{"formula": "TiSnPt2S8", "sg": "P3m1", "case": "As substituting for S (site 5 of 8), 1 in 32", "xc": "hybrid DFT (HSE06)", "calculated E_LUMO − E_HOMO [eV]": 0.000}
{"formula": "ordered GaTe0.5Se0.5", "sg": "C2/m, #12", "xc": "PBEsol+D3(BJ)", "directionally averaged hole effective mass (harmonic mean) [m₀]": 0.227}